When TaSi₂CGe₂ (P3m1, No. 156) is calculated with rSCAN, the density of states N(E) averaged over approximately EF ± 0.4 eV is 0.342 states/eV per atom.
We ran DFT (LDA) on Ta₃HfSi₄ (Pmma, No. 51) (pressure: 3 GPa) and found that its density of states N(E) averaged over approximately EF ± 0.4 eV is 0.407 states/eV per atom.
When TaSiC₂ (P3m1, No. 156) ((0001) in-plane biaxial strain of +1%) is calculated with DFT (PBE) (remark: doubtful), the density of states N(E) averaged over approximately EF ± 0.4 eV is 0.190 states/eV per atom.
When ReTaS₂Te₂ (Imm2, No. 44) ((010) in-plane biaxial strain of +3%) is calculated with DFT (PBEsol), the density of states N(E) averaged over approximately EF ± 0.4 eV is 0.495 states/eV per atom, the strain energy Es is 12.55 meV/atom and the mean in-plane stress (negative in compression) is 2.827 GPa.
We ran DFT (PBE) on WNb₃O₈ (C2/m, No. 12) (remark: doubtful: the average over energy may be far from the value at the Fermi level itself, and can even change the other way) and found that its density of states N(E) averaged over approximately EF ± 0.4 eV is 0.448 states/eV per atom.
When Ni₉PtPdMn (P4mm, No. 99) is calculated with DFT (PBEsol), the density of states N(E) averaged over approximately EF ± 0.4 eV is 1.339 states/eV per atom, the spin polarization around the Fermi energy is -38.40 % and the max. atomic spin moment ms is 3.180 Bohr magnetons.
When Pt₃Hf₅Si₈ (Pm, No. 6) is calculated with DFT (r2SCAN), the density of states N(E) averaged over approximately EF ± 0.4 eV is 0.337 states/eV per atom.
When Ag₅Ir₅YNa (Cmm2, No. 35) is calculated with DFT (PBEsol), the density of states N(E) averaged over approximately EF ± 0.4 eV is 0.631 states/eV per atom.
We ran PBE+D3(BJ) on ordered SnReS₃.₅Se₀.₅ (P3m1, No. 156) ((0001)-plane biaxial strain: +2%, cell clamped out of plane) and found that its density of states N(E) averaged over approximately EF ± 0.4 eV is 0.319 states/eV per atom, its strain energy Es is 11.47 meV/atom and its mean in-plane stress (negative in compression) is 4.566 GPa.
When TiWO₄ (Pmn2₁, No. 31) ((001) in-plane biaxial strain of +2%) is calculated with DFT (LDA), the density of states N(E) averaged over approximately EF ± 0.4 eV is 0.442 states/eV per atom.
We ran DFT (PBE) on Al₄In₂N₅Sb (P3m1, No. 156) (pressure: 2 GPa) and found that its density of states N(E) averaged over approximately EF ± 0.4 eV is 0.111 states/eV per atom.
When WV₂C₃ (P6̄2c, No. 190) is calculated with DFT (r2SCAN), the density of states N(E) averaged over approximately EF ± 0.4 eV is 0.750 states/eV per atom.
We ran DFT (PBE) on Al₃Hf₃C₅ (P6₃/mmc, No. 194) ((101̄0) in-plane biaxial strain of +1%) and found that its density of states N(E) averaged over approximately EF ± 0.4 eV is 0.084 states/eV per atom, its strain energy Es is 3.173 meV/atom and its mean in-plane stress (negative in compression) is 4.236 GPa.
When RuCo2NiSi8 (P4/mmm) (at 4 GPa) is calculated with DFT (PBEsol), the density of states N(E) averaged over approximately EF ± 0.4 eV is 0.344 states/eV per atom.
We ran DFT (PBE) on Cu₅In₃O₄ (C2/m, No. 12) (pressure: 10 GPa) and found that its density of states N(E) averaged over approximately EF ± 0.4 eV is 0.218 states/eV per atom.
When ordered Fe₂As₀.₅P₀.₅ (P2₁/m, No. 11) (spin-unpolarized) is calculated with DFT (r2SCAN), the density of states N(E) averaged over approximately EF ± 0.4 eV is 1.329 states/eV per atom.